Within r²SCAN+rVV10, monoclinic Li5ReO6(11-1) (space group C2/m) is found to have a semilocal electron affinity χ = E_vac − EC of 3.94 eV and an ionization potential (semilocal DFT) of 6.57 eV.
KAcTe2 (space group R-3m) was studied in r²SCAN+rVV10, where its ρ equals 5.30 g/cc, its E_hull (compound itself excluded from the hull) equals -109 meV/atom and its E_coh equals 4.19 eV/atom.
triclinic Rb3Mg(PH2)2(PO4) (space group P-1) was studied in r²SCAN, where its ρ equals 2.29 g/cc, its E_hull (compound itself excluded from the hull) equals 50 meV/atom and its E_coh equals 3.73 eV/atom.
Within r²SCAN, GaAlSiO5 (space group P-1) (gap: G0W0, wavelength: 589, thickness: 500) is found to have a calculated Kane energy EP of the lowest direct interband transition of 0.00 eV.
the Cl–Si–Si–H surface dimer under +1.5% strain was studied in r²SCAN ΔSCF with a full core hole, where its Si 2p core-level shift of the right atom equals 0.15 eV.
magnesium-doped AlSb with a dopant concentration of 10^17.6 cm⁻³, annealed at 450 °C after growth at 450 °C, an anion share of 0.5 and a hydrogen partial pressure of 10^−1 bar was studied in VASP (PBEsol) (remark: an upper limit), where its log10 of the compensating charge density in e/cm³ equals 12.
Within r²SCAN, orthorhombic CsNb2Se4 (space group Pmm2) is found to have a volume per atom of 28.1 Å³/atom.
Within r²SCAN, CsCl-type ZrRu is found to have a net magnetic moment μ of 0.00 Bohr magnetons per atom.
Si: the Si(001) surface with 3 O added, structure 0e9518 was studied in our DFT code (PBEsol), where its total energy change from the initial state equals -3.29 eV.
Within our DFT code (r²SCAN), 600 °C-grown GaAs + 30% GaSb alloy (anion share 0.5, Be dopant at 10^18.5 atoms/cm³) is found to have a decimal logarithm of the hole number density per cubic centimetre of 18.50, a log10 of the solid solubility limit in atoms/cm³ of 20.36 and a μ − μ_sat of -0.724 eV.
Within G0W0 from r²SCAN, tetragonal TlCdGaS4 (space group I-4) is found to have a calculated fundamental band gap from G₀W₀ of 2.47 eV.
orthorhombic LiPdZn(130) (space group Cmmm) was studied in r²SCAN, where its work function equals 3.39 eV.